Calculated properties

[r²SCAN] zircon-type LuVO4 (I41/amd): square root of the c-axis mean-square displacement (MSD) of Lu at 298 K = 0.066 angstrom, rms displacement of Lu perpendicular to c at 298 K = 0.069 angstrom, square root of the c-axis mean-square displacement (MSD) of V at 298 K = 0.059 angstrom, rms displacement of V perpendicular to c at 298 K = 0.068 angstrom, square root of the c-axis mean-square displacement (MSD) of O at 298 K = 0.087 angstrom, rms displacement of O perpendicular to c at 298 K = 0.097 angstrom
[r²SCAN] BiO4Zr (P-1): r.m.s. amplitude of vibration of oxygen parallel to the a axis at 298 K = 0.085 angstrom, RMS atomic displacement (O, b axis, 298 K) = 0.091 angstrom, square root of the c-axis mean-square displacement (MSD) of O at 298 K = 0.090 angstrom
[r²SCAN] TbPS (Pnma): r.m.s. amplitude of vibration of sulfur parallel to the a axis at 298 K = 0.073 angstrom, RMS atomic displacement (S, b axis, 298 K) = 0.071 angstrom, square root of the c-axis mean-square displacement (MSD) of S at 298 K = 0.079 angstrom
[r²SCAN] BeMgSe2 (I-42d): square root of the c-axis mean-square displacement (MSD) of Mg at 298 K = 0.115 angstrom, rms displacement of Mg perpendicular to c at 298 K = 0.104 angstrom, square root of the c-axis mean-square displacement (MSD) of Be at 298 K = 0.103 angstrom, rms displacement of Be perpendicular to c at 298 K = 0.103 angstrom, square root of the c-axis mean-square displacement (MSD) of Se at 298 K = 0.095 angstrom, rms displacement of Se perpendicular to c at 298 K = 0.090 angstrom